Compound; Symmetry; Case; Method; Remark; Result; observed
Ti3TlN; Cmcm; -; Eliashberg theory (on r2SCAN's linear response, with PBEsol's spin-orbit correction); -; "electron–phonon coupling constant times mean square phonon energy (r2SCAN, including any spin–orbit correction) 370 meV²; logarithmic average phonon frequency ω_log in r2SCAN, including any spin-orbit correction 22.7 meV"; -
Fe13Pt3; Pm-3m; -; DFT (r2SCAN); -; ΔHf -0.16 eV/atom; -
Cu2MgSiSe4; Pmn21; -; AMSET without the carriers' screening of phonons (r2SCAN's bands fitted to HSE06's, with spin-orbit coupling); -; "Fröhlich scattering fraction for electrons in the impurity-free crystal at 600 K 93 %; n-type power factor anisotropy at 600 K (AMSET, best-axis peak over worst-axis value at the same doping) 1.3; n-type PF_max at 600 K (AMSET, best axis) 6.5 μW/(cm K²); electrical conductivity σ calculated with AMSET for 10¹⁹ cm⁻³ electron doping at 600 K 176 S/cm; μn from AMSET at 600 K and 10¹⁹ electrons/cm³ 110 cm²/(V s)"; -
CuGeAsSe; Pmn2_1; temperature: 300; Boltzmann equation in r2SCAN; without scattering by electrons; "average lattice thermal conductivity at room temperature from the Boltzmann transport equation with r2SCAN 9.78 W/(m·K); smallest eigenvalue of the κL tensor at room temperature (r2SCAN-BTE) 8.83 W/(m·K); κL anisotropy (max/min) at room temperature from the r²SCAN phonon BTE 1.29"; -
Sc3Ni4Ge2Si2; Immm; -; DFT (r2SCAN); -; "shear elastic modulus 88 GPa; elastic modulus (E) 220 GPa"; -
Zr2Pd; Cmcm; -; DFT (r2SCAN); -; net spin moment 0.00 μB/atom; -
Nb4V2Si5; Ibam; -; isotropic Eliashberg theory in r2SCAN; -; isotropic Eliashberg Tc 3.3 K; -
VCo4Ga3; I4/mmm; -; DFT (r2SCAN); -; ΔHf -0.25 eV/atom; -
Cu2NiO2; C2/c; -; Boltzmann equation in r2SCAN+U; -; "wave-like tunneling fraction of the lattice thermal conductivity at room temperature from the Boltzmann transport equation with r2SCAN+U 3.84 %; mean relative phonon linewidth at room temperature (BTE, r2SCAN+U) 1.69 %"; -
Ni3Si; Pm-3m; -; DFT (r2SCAN); -; ΔHf -0.43 eV/atom; formation enthalpy -149.1 kJ/mol (298 K)
Cd4BeTe5; I-4; (132)-oriented surface; DFT (r2SCAN); -; surface formation energy 0.29 J m⁻²; -
theta-Al2O3; C2/m; -; DFT (r2SCAN); -; "lattice thermal conductivity along the a axis at 600 K from the Boltzmann transport equation with r2SCAN 12.65 W/(m·K); lattice thermal conductivity along the b axis at 600 K (BTE, r2SCAN) 22.53 W/(m·K); κph ∥ c (600 K, BTE, r2SCAN) 15.03 W/(m·K); phonon MFP at 50% of cumulative κL at 600 K from the Boltzmann transport equation with r2SCAN 15.5 nm; average lattice thermal conductivity κL at 600 K without isotope scattering (Boltzmann transport equation, r2SCAN) 16.87 W/(m·K); proportion of heat-carrying phonon scattering due to four-phonon interactions in an r2SCAN BTE calculation at 600 K 8.0 %"; -
Sr2SbCl; R-3m; -; DFT (r2SCAN); -; volume per atom 34.8 Å³/atom; -
MgZn4Te5; P3m1; -; an independent-particle absorption spectrum (r2SCAN+rVV10, shifted to G0W0's gap); -; "calculated absorption onset relative to the band gap 0.12 eV; refractive-index anisotropy at 589 nm 0.004; 589 nm refractive index 2.74"; -
In4Se3S; P6_3mc; -; G0W0@r2SCAN (with r2SCAN's spin-orbit coupling added); -; "calculated G0W0+SOC direct band gap 1.51 eV; calculated energy of the minimum direct gap above Eg in G₀W₀ with SO coupling 0.00 eV"; -
ZrTi2N4; Cmcm; -; hybrid DFT (HSE06); -; ΔHf -1.61 eV/atom; -